According to r2SCAN-D4//ωB97X-D3(BJ), gaseous SeMe(NHMe) (name: methyl(methylamido)selenium) (remark: not checked against measurements) has a vertical IE of 8.34 eV and an adiabatic ionisation energy of 7.33 eV.
According to B2GP-PLYP-D3(BJ)//ωB97X-D3(BJ), gaseous Cr(OH)2 (name: dihydroxochromium) (remark: not checked against measurements) has a vertical IE of 8.53 eV, an adiabatic ionisation energy of 8.04 eV, a vertical EA of 0.29 eV, an adiabatic electron affinity Eea of 0.88 eV and an E(neutral) − E(anion) at the anion's equilibrium geometry of 1.27 eV.
According to ωB97M-V//ωB97X-D3(BJ), gaseous ZnMe2(PMe3) (name: dimethyl(trimethylphosphine)zinc) (remark: not checked against measurements) has a vertical IE of 8.24 eV and an adiabatic ionisation energy of 7.23 eV.
According to PBE0-D3(BJ)//ωB97X-D3(BJ), gaseous Ta(OMe)3 (name: trimethoxotantalum) (remark: not checked against measurements) has a vertical IE of 5.70 eV and an adiabatic ionisation energy of 5.62 eV.
According to ωB97M-V//ωB97X-D3(BJ), gaseous AlH2(vinyl) (name: dihydrido(vinyl)aluminium) (remark: not checked against measurements) has a vertical IE of 10.38 eV, an adiabatic ionisation energy of 9.31 eV, an adiabatic electron affinity Eea of 0.20 eV and an E(neutral) − E(anion) at the anion's equilibrium geometry of 0.78 eV.
According to PBE0-D3(BJ)//ωB97X-D3(BJ), gaseous MoCl(NCMe) (name: (acetonitrile)chloromolybdenum) (remark: not checked against measurements; a ground state's spin is unsure) has a vertical IE of 7.16 eV, an adiabatic ionisation energy of 6.82 eV, a vertical EA of 0.30 eV and an adiabatic electron affinity Eea of 0.82 eV.
According to PBE0-D3(BJ)//ωB97X-D3(BJ), gaseous Hf(iPr)Cl3 (name: trichloro(isopropyl)hafnium) (remark: not checked against measurements) has a vertical IE of 9.23 eV, an adiabatic ionisation energy of 8.42 eV, a vertical EA of 0.25 eV, an adiabatic electron affinity Eea of 0.74 eV and an E(neutral) − E(anion) at the anion's equilibrium geometry of 1.79 eV.
According to B2GP-PLYP-D3(BJ)//ωB97X-D3(BJ), gaseous Y(NH2)2 (name: diamidoyttrium) (remark: not checked against measurements) has a vertical IE of 5.57 eV, an adiabatic ionisation energy of 5.51 eV, a vertical EA of 0.68 eV, an adiabatic electron affinity Eea of 0.75 eV and an E(neutral) − E(anion) at the anion's equilibrium geometry of 0.73 eV.
At the B2GP-PLYP-D3(BJ)//ωB97X-D3(BJ) level, gaseous SbO2Cl (name: chlorodioxoantimony) (remark: not checked against measurements) shows a vertical IE of 11.56 eV, an adiabatic ionisation energy of 11.03 eV, a vertical EA of 1.95 eV, an adiabatic electron affinity Eea of 3.32 eV and an E(neutral) − E(anion) at the anion's equilibrium geometry of 4.71 eV.
According to ωB97M-V//ωB97X-D3(BJ), gaseous WO(NMe2)2 (name: bis(dimethylamido)oxotungsten) (remark: not checked against measurements) has a vertical IE of 6.51 eV, an adiabatic ionisation energy of 6.45 eV, an adiabatic electron affinity Eea of 0.32 eV and an E(neutral) − E(anion) at the anion's equilibrium geometry of 1.08 eV.
At the B2GP-PLYP-D3(BJ)//ωB97X-D3(BJ) level, gaseous Sb(OH)2 (name: dihydroxoantimony) (remark: not checked against measurements) shows a vertical IE of 7.84 eV, an adiabatic ionisation energy of 7.36 eV, a vertical EA of 0.72 eV, an adiabatic electron affinity Eea of 1.00 eV and an E(neutral) − E(anion) at the anion's equilibrium geometry of 1.17 eV.
At the PBE0-D3(BJ)//ωB97X-D3(BJ) level, gaseous Bi(SiH3) (name: (silyl)bismuth) (remark: not checked against measurements) shows a vertical IE of 7.77 eV, an adiabatic ionisation energy of 7.62 eV, a vertical EA of 1.49 eV, an adiabatic electron affinity Eea of 1.58 eV and an E(neutral) − E(anion) at the anion's equilibrium geometry of 1.63 eV.